DFT results

GeSe [R-3m, no. 166] | r2SCAN+D4 | density: 5.24 g/cm³ | energy above competing phases: -8 meV/atom [measured: GeSe (orthorhombic, Pnma): density = 5.52 g/cm³]
Cd30SiSe32 [P-43m, no. 215] | r2SCAN+rVV10 | shear modulus: 14 GPa | Young's modulus: 39 GPa
AgNiAlBr6 [R3] | HSE06 | calculated band gap: 3.2 eV
MnSiO3 [C2/c, no. 15] | r2SCAN+U | largest atomic moment: 4.24 μB | magnetisation: 0.00 T | lead of parallel spins over the best other order: -13 meV per magnetic atom
Th(CO3)(OH)2 [P21, no. 4] | r2SCAN+rVV10 | density: 6.31 g/cm³ | cohesive energy: 5.91 eV/atom
Ti6PdZn [Pm-3, no. 200] | r2SCAN+rVV10 | bulk modulus: 130 GPa
KNa5(C2O4)3 [P-1, no. 2], (001) face | r2SCAN+rVV10 | surface energy: 0.4 J/m²
Sc3Ti3N5 [P21/c, no. 14], dilute solid solution of oxygen | r2SCAN | heat of solution of O on N's site: -6.44 eV | heat of solution of O on N's site at saturation: 0.07 eV | change of volume by one atom of O on N's site: -1.2 Å³